Formula, Space group, Method, Mean density of states in a window of roughly ±0.4 eV centred on EF [states/eV per atom], ΔE_mix vs. P3 ZrWN2 and P3 HfWN2 [meV/atom]
W3Zr2HfN6, "P3, trigonal", MS2, 0.137, 4.376